HfTaC2 in P4/mmm / PBEsol / elastic constant C13: 118.6 GPa / elastic constant C33: 670.1 GPa / elastic constant C44: 189.1 GPa
In2SeS in P-3m1 / PBE+D3(BJ) / elastic constant C13: 13.23 GPa / elastic constant C33: 37.44 GPa / elastic constant C44: 9.38 GPa
HfMoN2 in P-6m2 / PBEsol / elastic constant C13: 223.9 GPa / elastic constant C33: 516.3 GPa / elastic constant C44: 112.2 GPa / Poisson's ratio ν_H in the Hill approximation: 0.317 / isotropic aggregate V_P: 6.430 km s⁻¹ / polycrystalline shear wave velocity: 3.332 km s⁻¹
Y2ScInN4 in R-3m / PBEsol / elastic constant C13: 94.95 GPa / elastic constant C33: 340.1 GPa / elastic constant C44: 94.31 GPa / Poisson's ratio ν_H in the Hill approximation: 0.250 / isotropic aggregate V_P: 7.215 km s⁻¹ / polycrystalline shear wave velocity: 4.167 km s⁻¹
B2PN in P-4m2 / GFN1-xTB (tight binding) / elastic constant C13: 135.2 GPa / elastic constant C33: 456.6 GPa / elastic constant C44: 220.4 GPa / Poisson's ratio ν_H in the Hill approximation: 0.181 / empirical-model Hv: 28.81 GPa
SnSi6C7 in R3m / GFN1-xTB (tight binding) / elastic constant C13: 83.18 GPa / elastic constant C33: 427.4 GPa / elastic constant C44: 99.93 GPa
Al2PAs in R-3m / PBE / elastic constant C13: 63.12 GPa / elastic constant C33: 145.3 GPa / elastic constant C44: 54.26 GPa
MgCdZnTe3 in P63mc / PBEsol / elastic constant C13: 27.41 GPa / elastic constant C33: 75.34 GPa / elastic constant C44: 11.90 GPa / Poisson's ratio ν_H in the Hill approximation: 0.341 / isotropic aggregate V_P: 3.464 km s⁻¹ / polycrystalline shear wave velocity: 1.701 km s⁻¹
TaMoC2 in P-6m2 / PBEsol / elastic constant C13: 165.4 GPa / elastic constant C33: 827.9 GPa / elastic constant C44: 171.1 GPa / Poisson's ratio ν_H in the Hill approximation: 0.264 / isotropic aggregate V_P: 7.140 km s⁻¹ / polycrystalline shear wave velocity: 4.046 km s⁻¹
MgCdZn2S4 in R3m / PBEsol / elastic constant C13: 46.19 GPa / elastic constant C33: 118.5 GPa / elastic constant C44: 19.80 GPa / Poisson's ratio ν_H in the Hill approximation: 0.344 / isotropic aggregate V_P: 5.066 km s⁻¹ / polycrystalline shear wave velocity: 2.467 km s⁻¹
CdZn2In2O6 in R3m / PBEsol / elastic constant C13: 96.26 GPa / elastic constant C33: 205.3 GPa / elastic constant C44: 29.61 GPa / Poisson's ratio ν_H in the Hill approximation: 0.384
ScAlO3 in R3c / PBEsol / elastic constant C13: 99.47 GPa / elastic constant C33: 250.9 GPa / elastic constant C44: 104.1 GPa / Poisson's ratio ν_H in the Hill approximation: 0.269 / isotropic aggregate V_P: 8.950 km s⁻¹ / polycrystalline shear wave velocity: 5.029 km s⁻¹; vs measured: ScAlO3 (Pnma): transverse speed of sound = 4.86 km/s (polycrystal, bulk density 4.15 g/cm3); ScAlO3 (perovskite, Pnma): longitudinal speed of sound = 10.08 km/s (isotropic aggregate)